Sc2O2S (P-3m1) by DFT (PBEsol) => lowest optical phonon at the zone centre (negative if imaginary) 194.3 cm⁻¹
Fe3CoMn2 (P4/mmm), at 10 GPa by SevenNet-l3i5 (machine-learned potential) => lowest optical phonon at the zone centre (negative if imaginary) 97.00 cm⁻¹
Cd2Ag3 (Immm) by hybrid DFT (HSE06) => lowest optical phonon at the zone centre (negative if imaginary) 54.01 cm⁻¹
AlNb2C2 (Immm), on the lattice of ZrNb2C2 by DFT (PBEsol) => lowest optical phonon at the zone centre (negative if imaginary) 119.0 cm⁻¹
Cd3ZnSe3Te (Cm), at 1.5 GPa by Stillinger-Weber (force field) => lowest optical phonon at the zone centre (negative if imaginary) 65.78 cm⁻¹
Sr2Lu2Cu2Se3S3 (Cm), +3% uniaxial strain along [010], other dimensions held by DFT (r2SCAN) => lowest optical phonon at the zone centre (negative if imaginary) 51.59 cm⁻¹, mean electronic relative permittivity 6.304, long-wavelength refractive index (mean over directions) 2.511
Cu2HgPbS4 (I-42m), at 3 GPa by DFT (PBEsol) => lowest optical phonon at the zone centre (negative if imaginary) 43.10 cm⁻¹
Nb2AuC (R-3m) by hybrid DFT (HSE06) => lowest optical phonon at the zone centre (negative if imaginary) 75.54 cm⁻¹